gaseous CoI2⁺ (quintet, cation of: cobalt diiodide) was studied in r2SCAN-D4//ωB97X-D3(BJ) (remark: the triplet is spin-contaminated, so the true gap may differ much; a ground state's spin is unsure), where its electronic energy of the triplet relative to the quintet equals 0.55 eV.
Within PBE0-D3(BJ)//ωB97X-D3(BJ), gaseous MoCl2(OEt)⁻ (quintet, anion of: dichloro(ethoxo)molybdenum) is found to have an electronic energy of the triplet relative to the quintet of 0.60 eV.
Within B2GP-PLYP-D3(BJ)//ωB97X-D3(BJ), gaseous CoCl2(tmeda)⁺ (quintet, cation of: dichloro(tetramethylethylenediamine)cobalt) is found to have an electronic energy of the triplet relative to the quintet of 0.51 eV.
gaseous CoCl2(PH3)⁺ (quintet, cation of: dichloro(phosphine)cobalt) was studied in ωB97M-V//ωB97X-D3(BJ) (remark: a ground state's spin is unsure), where its electronic energy of the triplet relative to the quintet equals -0.07 eV.
gaseous ReBr3 (name: rhenium tribromide) was studied in PBE0-D3(BJ)//ωB97X-D3(BJ), where its electronic energy of the triplet relative to the quintet equals 0.45 eV.
gaseous RuI3⁺ (quintet, cation of: ruthenium triiodide) was studied in r2SCAN-D4//ωB97X-D3(BJ) (remark: a ground state's spin is unsure), where its electronic energy of the triplet relative to the quintet equals 0.07 eV.
gaseous Nb(SH) (name: (sulfanyl)niobium) was studied in PBE0-D3(BJ)//ωB97X-D3(BJ) (remark: the triplet is spin-contaminated, so the true gap may differ much), where its electronic energy of the triplet relative to the quintet equals 0.65 eV.
gaseous CoCl2(NCMe)⁺ (quintet, cation of: (acetonitrile)dichlorocobalt) was studied in ωB97M-V//ωB97X-D3(BJ) (remark: the triplet is spin-contaminated, so the true gap may differ much), where its electronic energy of the triplet relative to the quintet equals 0.36 eV.
Within ωB97M-V//ωB97X-D3(BJ), gaseous WH3⁺ (quintet, rearranged, cation of: tungsten trihydride) (remark: a ground state's spin is unsure) is found to have an electronic energy of the triplet relative to the quintet of 0.10 eV.
gaseous IrF2⁺ (quintet, cation of: iridium difluoride) was studied in ωB97M-V//ωB97X-D3(BJ) (remark: the triplet is spin-contaminated, so the true gap may differ much), where its electronic energy of the triplet relative to the quintet equals 0.26 eV.
Within PBE0-D3(BJ)//ωB97X-D3(BJ), gaseous Mo(iPrCp)H2⁻ (quintet, anion of: dihydrido(isopropylcyclopentadienyl)molybdenum) (remark: a ground state's spin is unsure) is found to have an electronic energy of the triplet relative to the quintet of 0.15 eV.
Within ωB97M-V//ωB97X-D3(BJ), gaseous Nb(OEt) (name: ethoxoniobium) (remark: the triplet is spin-contaminated, so the true gap may differ much) is found to have an electronic energy of the triplet relative to the quintet of 0.17 eV.
Within r2SCAN-D4//ωB97X-D3(BJ), gaseous CoS⁻ (quintet, anion of: cobalt monosulfide) (remark: the triplet is spin-contaminated, so the true gap may differ much; a ground state's spin is unsure) is found to have an electronic energy of the triplet relative to the quintet of 0.11 eV.
gaseous V(NMe2)2⁻ (quintet, anion of: bis(dimethylamido)vanadium) was studied in ωB97M-V//ωB97X-D3(BJ) (remark: the triplet is spin-contaminated, so the true gap may differ much; a ground state's spin is unsure), where its electronic energy of the triplet relative to the quintet equals 0.01 eV.
Within ωB97M-V//ωB97X-D3(BJ), gaseous Nb(OH) (name: hydroxoniobium) (remark: the triplet is spin-contaminated, so the true gap may differ much) is found to have an electronic energy of the triplet relative to the quintet of 0.36 eV.
gaseous IrS⁺ (quintet, cation of: iridium monosulfide) was studied in ωB97M-V//ωB97X-D3(BJ) (remark: the triplet is spin-contaminated, so the true gap may differ much), where its electronic energy of the triplet relative to the quintet equals 0.40 eV.
gaseous FeOCl2 (name: dichlorooxoiron) was studied in ωB97M-V//ωB97X-D3(BJ), where its electronic energy of the triplet relative to the quintet equals 0.19 eV.
gaseous FeCl(CO)3⁺ (quintet, cation of: tricarbonylchloroiron) was studied in ωB97M-V//ωB97X-D3(BJ), where its electronic energy of the triplet relative to the quintet equals 0.49 eV.
Within PBE0-D3(BJ)//ωB97X-D3(BJ), gaseous Co(O)H (name: hydridooxocobalt) (remark: the triplet is spin-contaminated, so the true gap may differ much) is found to have an electronic energy of the triplet relative to the quintet of 0.52 eV.
Within PBE0-D3(BJ)//ωB97X-D3(BJ), gaseous Mo(OAc)3⁻ (quintet, anion of: tris(acetato)molybdenum) is found to have an electronic energy of the triplet relative to the quintet of 0.65 eV.
gaseous RuCl2(OH)⁻ (quintet, anion of: dichloro(hydroxo)ruthenium) was studied in r2SCAN-D4//ωB97X-D3(BJ), where its electronic energy of the triplet relative to the quintet equals 0.29 eV.
gaseous RuCl⁻ (quintet, anion of: ruthenium monochloride) was studied in ωB97M-V//ωB97X-D3(BJ) (remark: the triplet is spin-contaminated, so the true gap may differ much), where its electronic energy of the triplet relative to the quintet equals 0.17 eV.
gaseous OsF5⁻ (quintet, anion of: osmium pentafluoride) was studied in PBE0-D3(BJ)//ωB97X-D3(BJ), where its electronic energy of the triplet relative to the quintet equals 0.48 eV.
Within B2GP-PLYP-D3(BJ)//ωB97X-D3(BJ), gaseous MoCp(CO)⁻ (quintet, anion of: carbonyl(cyclopentadienyl)molybdenum) (remark: a ground state's spin is unsure) is found to have an electronic energy of the triplet relative to the quintet of 0.00 eV.